[r²SCAN] LaCoN3 (P-1, #2): bulk over shear modulus = 1.96, longitudinal sound speed = 4.60 km/s, transverse sound speed = 2.53 km/s, mean sound speed = 2.82 km/s, Debye temperature = 352 K, minimum lattice thermal conductivity = 0.94 W/(m K)